formula, symmetry, functional, remark, mixing energy relative to Cu and Co in the Fm-3m structure [meV atom⁻¹]
tetragonal CoCu, P4/mmm, MACE-MPA-0 (machine-learned potential), doubtful: the cell and its end members may not have kept one structure, 176.0